Computed values

TiB2 (P6/mmm), dissolved Hf, rich limits set by the pure elements or spontaneous vacancies, ignoring other compounds
functional: PBEsol on r²SCAN geometries
remark: the same calculation in r2SCAN missed its lab check; may not be converged with the cell's size; this route is in doubt
equilibrium activation energy of diffusion by Ti vacancies, from its most stable site (Ti-rich): 12.28 eV
equilibrium activation energy of diffusion by Ti vacancies, from its most stable site (B-rich): 8.89 eV